DFT results

1. free-standing HfO2 slab (parent phase: monoclinic P21/c, orientation: (111), cation layers: 5), without adsorbed species: r2SCAN+rVV10 (remark: not checked against measurements) effective coordination number (ECoN) of cation layer 1, counted from the surface (average of the two surfaces) 5.6, effective coordination number (ECoN) of cation layer 2, counted from the surface (average of the two surfaces) 6.7, effective coordination number (ECoN) of cation layer 3, counted from the surface (average of the two surfaces) 6.7
2. diamond cubic Si (Fd-3m), Pt on Si's site next to interstitial O, charge -1, spin 1/2, about Cs symmetry, nucleus: Si with 1 Pt at 2.29 Å and 3 Si at 2.32 to 2.40 Å, 2.29 Å from the atom with the most spin: hybrid DFT (HSE06) (remark: sensitive to the k-mesh; rough, as it's sensitive to the k-mesh; the isotropic part lacks core polarization) smallest-magnitude principal value of the ²⁹Si hyperfine tensor 20.3 MHz, ²⁹Si A-tensor principal component of second-largest magnitude 21.3 MHz, largest-magnitude principal value of the ²⁹Si hyperfine tensor 21.7 MHz
3. gas-phase reaction TeH(OH) → Te + H2O: transition-state theory on r2SCAN-D4//PBE0-D3(BJ) (remark: not checked against measurements; the products need a change of spin) log10 k∞ (s⁻¹) at 200 °C -4.7, log10 k∞ (s⁻¹) at 300 °C -1.6, log10 k∞ (s⁻¹) at 400 °C 0.6
4. HZO (Pc, #7), vacancy–hydrogen complex (V(O)–H(i)), polar orthorhombic phase, alternating Hf/Zr (001) layers, charge state +1, O site coordinated by 2 Hf (2.04–2.14 Å) and 1 Zr (2.17 Å): DFT (r2SCAN) (remark: the H fills the vacancy) ⟨q_Bader⟩ over 2 O atoms at 2.8 Å from the defect centre -1.33 e, Bader atomic charge at a single O site (distance to defect centre: 2.9 Å) -1.32 e, Bader atomic charge at a single O site (distance to defect centre: 3.0 Å) -1.32 e, Bader atomic charge at a single O site (distance to defect centre: 3.1 Å) -1.34 e, Bader atomic charge at a single Zr site (distance to defect centre: 3.2 Å) 2.67 e, Bader atomic charge at a single O site (distance to defect centre: 3.4 Å) -1.33 e
5. P at the Σ9 (221)[1-10] symmetric tilt grain boundary in fcc Ir, most stable interstitial site, one solute atom per 0.89 nm²: DFT (r2SCAN) (remark: this method missed its lab check) segregation energy ΔE_seg from a bulk Ir substitutional site (negative if bound) -2.12 eV
6. a-In-Zn-O (cation ratio In:Zn = 1:3), O atom (bonded to 1 In and 4 Zn; 2.73 Å from the defect) at interstitial H (charge -1; as H on metal; nearest metals Zn at 1.7 Å, Zn at 1.7 Å, Zn at 2.9 Å, In at 2.9 Å and Zn at 3.1 Å): DFT (r2SCAN) (remark: such values missed their lab check; a learned potential made the glass; usually not the lowest form at this charge) ¹⁷O quadrupolar coupling constant C_Q 1.30 MHz, η (EFG) 0.76
7. Ni/Si-terminated NiSi(111) with an adlayer of C atoms, surface cell area 1.16 nm²: optB88-vdW//rev-vdW-DF2 (remark: not checked against measurements) average formation energy per adsorbate at a coverage of 0.9 nm⁻², relative to gas-phase CH4 and H2 1.96 eV, average formation energy per adsorbate at a coverage of 5.2 nm⁻², relative to gas-phase CH4 and H2 1.93 eV
8. gaseous GeMe3Cl⁺, doublet, cation of: chlorotrimethylgermane: ωB97X-D3(BJ) shortest Ge–C bond length (central atom to ligand) 1.915 Å, largest Ge–C separation between centre and ligand 2.296 Å, R_Ge–Cl 2.097 Å, smallest C–Ge–C bond angle 100 °, largest C–Ge–C bond angle 126 °, smallest carbon–germanium–chlorine angle 97 °
9. copper (Fm-3m, #225), (111) cleavage through a layer of substitutional Cr on Cu sites, 4.52 Cr atoms/nm² (1 per 4 primitive surface cells), charge-neutral supercell, cleaved between atomic layers 2.06 Å apart: DFT (r2SCAN) (remark: not checked against measurements) change in the work of rigid separation from the pure host value, per chromium atom -0.01 eV, critical cleavage stress σc for rigid separation 22.1 GPa, relative shift of the maximum traction from the pure-crystal value -0.8 %
10. amorphous SiO2 with a surface OH concentration of 4.1 per nm², reaction O-H* + O-Zr(C5H5)(NMe2)2* → (O)2Zr(C5H5)(NMe2)* + HNMe2 (later ligand exchange; following O-H* + ZrCp(NMe2)3 → O-Zr(C5H5)(NMe2)2* + HNMe2; the grafted Zr is bonded to one O of the surface), 1.45 nm² surface cell: RPBE//r2SCAN+rVV10 (remark: r2SCAN+rVV10 missed its lab check on barriers; one patch of a glass that a learned potential made) forward activation energy 0.50 eV, reverse reaction barrier relative to the adsorbed product state 0.52 eV, maximum uphill energy along the full pathway through desorption, from any state to any later one 0.50 eV
11. wurtzite gallium nitride (P6_3mc, #186), hydrogen–nitrogen complex (H(i)–N(i)), charge 0, C1 symmetry, local vibrational mode: the highest of 8, mainly a stretch of N-H: DFT (r2SCAN) single-mode anharmonic fundamental ν01 3089 1/cm, anharmonic wavenumber of the first overtone 5992 1/cm, anharmonically corrected fundamental band position after H-to-D exchange 2290 1/cm, hydrogen-to-deuterium ratio of anharmonic vibrational wavenumbers 1.349, percentage change in wavenumber from harmonic to anharmonic -5.5 %
12. an S vacancy near the interface of amorphous HfO2 on monolayer WS2, 1.5 Å into the monolayer WS2 from interface 1, total charge 0, reaction: the S vacancy + H2 → 2 H on its cations: HSE06+D3(BJ) + transition-state theory with a kT/h prefactor (remark: one path at one site in one model; not checked against measurements) order of magnitude, log10(k/s⁻¹), of the forward rate with zero-point vibrational energy correction at 125 °C 5.5, order of magnitude, log10(k/s⁻¹), of the forward rate with zero-point vibrational energy correction at 400 °C 8.8, log10(k_rev/s⁻¹) with zero-point energy correction at 125 °C -2.5, log10(k_rev/s⁻¹) with zero-point energy correction at 400 °C 4.0
13. clean Ru(0001), bis(ethylcyclopentadienyl)ruthenium adsorbed on a full inhibitor layer of trimethoxy(propyl)silane (bound by Si(nPr)(OMe)3 → SiC6H15O3* + ½ H2; 1.9 per nm²), 1.57 nm² supercell: transition-state theory on rev-vdW-DF2//r2SCAN+rVV10 (remark: not checked against measurements; with estimated vibrations) activation energy of non-dissociative desorption at 250 °C (Arrhenius) 0.64 eV, log10 k_des (k_des in s⁻¹) for desorption of the intact molecule at 150 °C 10.6, log10 k_des (k_des in s⁻¹) for desorption of the intact molecule at 250 °C 12.1, log10 k_des (k_des in s⁻¹) for desorption of the intact molecule at 350 °C 13.1
14. β-Si3N4(0001) with 6.0 Cl and 6.0 NH per nm², reaction Cl* + aniline → NHPh* + HCl, 1.50 nm² cell, gas at 10 Pa: transition-state theory on HSE06-D3(BJ)//r2SCAN+rVV10 (remark: r2SCAN+rVV10 missed its lab check on sticking probabilities) log10 of the net turnover frequency in s⁻¹ at 150 °C, neglecting competing reactions -18.5, log10 of the net turnover frequency in s⁻¹ at 250 °C, neglecting competing reactions -15.3, log10 of the net turnover frequency in s⁻¹ at 350 °C, neglecting competing reactions -13.1, log10 of the net turnover frequency in s⁻¹ at 450 °C, neglecting competing reactions -11.5
15. wurtzite GaN with Mg on 8.33% of the cation sites and Zr on 8.33% of the cation sites, stress-free, one quasi-random Ga40Mg4Zr4N48 cell: r2SCAN+rVV10 (remark: not checked against measurements) lattice constant a 3.232 Å, unit-cell parameter c 5.192 Å
16. Cl atom transfer from adsorbed TaCl3 to the Si-terminated TaSi2(10-12) surface, leaving TaCl2*: optB88-vdW//rev-vdW-DF2 (remark: the same calculation in rev-vdW-DF2 missed its lab check; the surface itself rearranges; the saddle is mainly another motion than the bond's breaking) transition-state energy relative to the adsorbed reactant 0.43 eV
17. the aqueous conversion of [Fe(C2H8N2)(OH)(H2O)3]²⁺ (octahedral, sextet, ligand bound by 2 amine N) to [Fe(C2H8N2)(OH)(H2O)2]²⁺ (trigonal bipyramidal, sextet, ligand bound by 2 amine N), balanced by liquid water; ligand, in any protonation state: ethylenediamine: LC-ωPBE-D3(BJ)/SMD//B3LYP-D4 with no outer waters (remark: not checked against measurements) standard Gibbs energy change (ΔG°, 25 °C) 14.6 kJ mol⁻¹
18. gas-phase dissociation LaCp → La + Cp: ωB97M-V//ωB97X-D3(BJ) (remark: not checked against measurements; a ground state's spin is unsure; spin-contaminated; an atom's spin-orbit lowering may be too small) bond dissociation energy (BDE) at 0 K 4.09 eV
19. Ca-doped polar orthorhombic HfO2 (Pca2₁) with Ca on 3.12% of cation sites and charge-compensating vacancies on 1.56% of O sites, fully relaxed Hf31CaO63 supercell, one special quasi-random structure: r2SCAN+rVV10 average effective coordination number of Ca 5.9, mean bond length at Ca sites 2.293 Å, average effective coordination number of Hf 6.7, mean bond length at Hf sites 2.128 Å, average effective coordination number of O 3.4, mean bond length at O sites 2.130 Å
20. a-InGaZnO4 cooled at a rate of 270 × 10¹² K/s, O atom (bonded to 2 In, 1 Ga and 1 Zn; to 1 In, 1 Ga and 1 Zn without the defect; 3.88 Å from the defect) at an O vacancy (charge +2; the missing O was bonded to 2 In and 2 Zn; nearest metals Zn at 1.6 Å, Zn at 1.9 Å, In at 2.5 Å, In at 2.6 Å and Ga at 3.0 Å): DFT (r2SCAN) (remark: not checked against measurements; a learned potential made the glass; includes a lasting rearrangement of the glass; without the cell's charged background, about 0.2 eV higher per unit of positive charge; with the core hole its sign may differ) O 1s binding energy shift in the initial-state approximation, relative to the O mean in the pristine film -0.04 eV, initial-state O 1s core-level binding energy shift relative to the same atom in the defect-free structure 0.18 eV
21. a shorted capacitor of monoclinic (P21/c) HfO2 (001) between W(110) electrodes, 8 cation planes thick, clamped to the polar phase's lattice, twofold axis a along the polar phase's long axis, bcc W strained to fit the film, abrupt single-domain model, at the narrower of its two interfaces: r2SCAN+rVV10 (remark: not checked against measurements; the film reconstructed here) O(film)–W(electrode) contacts per unit interface area 11.5 per nm², minimum d(O–W) across the interface (film O, electrode W) 2.04 Å, average length of interfacial contacts between O atoms of the film and W atoms of the electrode 2.16 Å, Hf(film)–W(electrode) contacts per unit interface area 30.6 per nm², minimum d(Hf–W) across the interface (film Hf, electrode W) 2.80 Å, average length of interfacial contacts between Hf atoms of the film and W atoms of the electrode 3.47 Å
22. one molecule of O2 on freestanding holey graphene with one carbon hexagon removed and the 6 C atoms bordering the hole exchanged for N, at the saddle point for passage through the sheet: r2SCAN+rVV10 pore expansion (mean in-plane displacement of the nearest atoms away from the guest) 0.01 Å, maximum displacement d_max of any atom in the sheet 0.01 Å, deformation energy E_def of the sheet 0.00 eV, net magnetic moment 2 μ_B
23. free-standing (001) slab of polar orthorhombic (Pca21) ZrO2 with 3 cation layers, polarization along c, 1 OH⁻ adsorbed on the positive surface and 1 H⁺ on the negative surface per 27 Å² cell: one-shot HSE06 on r2SCAN+rVV10 orbitals and geometries (remark: this method missed its lab check; sensitive to the arrangement of H; the k-mesh can miss a band edge) ionization energy from the bulk VBM at the positive polar surface 7.63 eV, ionization energy from the bulk VBM at the negative polar surface 7.88 eV
24. Si vacancy close to the interface of a Si0.75Ge0.25 epilayer pseudomorphically strained to Si(001), 2.0 Å into the Si from interface 1, at a site bonded to 4 Si, Fermi level at the VBM of Si0.75Ge0.25, against Si: HISS (remark: one site in one model; not checked against measurements) defect formation energy in charge state -2 6.25 eV